[r²SCAN+rVV10 on rescaled r²SCAN geometries] iridium(IV) oxide (No. 136), one Ar atom captured by the O monovacancy, Ar next to 3 Ir and 6 O (remark: not checked against measurements): binding energy of interstitial argon to the vacancy excluding ZPE (positive for attraction) = 4.19 eV, vacancy trap binding energy for the argon interstitial (attraction positive, r2SCAN ZPVE included) = 4.20 eV